{"formula": "Sn2BiNbO6 (tin bismuth niobium oxide)", "case": "2D slab", "xc": "r²SCAN", "ionization energy [eV]": 5.8}
{"formula": "Pt2GeSi", "sg": "Pm", "xc": "PET-MAD-S 1.6 (machine-learned potential)", "remark": "without LO-TO splitting", "highest-frequency Γ mode without LO–TO splitting [cm^-1]": 368}
{"formula": "InSbS4", "sg": "Cmmm", "xc": "r²SCAN", "mean atomic volume [Å3/atom]": 24}
{"formula": "MnZnO2 (manganese zinc oxide)", "sg": "Pmc21", "xc": "optB88-vdW", "E_f [eV atom⁻¹]": -1.6}